Computed values

## CF3 adsorbate on TiN(111) capped with a saturated NH layer in place of the next N layer, coverage 1.08 per nm², intact
vdW-DF2 results
remark: not checked against measurements; an idealized termination; a bond of the surface opens
adsorption energy E_ads (negative = exothermic): -1.99 eV

## gas-phase reaction Co(C2H4)(CO)2(NO) → Co(C2H4)(CO)(NO) + CO
ωB97M(2)//PBE0-D3(BJ) results
remark: this method missed its lab check; the functionals disagree widely; far from the other functionals
enthalpy of bond dissociation at 298 K: 185.5 kJ mol⁻¹

## Cu3Au-type NaPb3, r2SCAN structure
HSE results
G/A (ballistic) across (001): 0.693 ×10¹⁵ S/m²
G/A (ballistic) across (110): 0.749 ×10¹⁵ S/m²
G/A (ballistic) across (111): 0.761 ×10¹⁵ S/m²

## L12 YPd3 (Pm-3m)
PBEsol + Boltzmann transport with electron-phonon scattering results
remark: the same calculation in r2SCAN missed its lab check
phonon-limited electrical resistivity at 295 K: 10.3 μΩ-cm
λ_mfp at 295 K, from ρλ/ρe-ph: 13.3 nm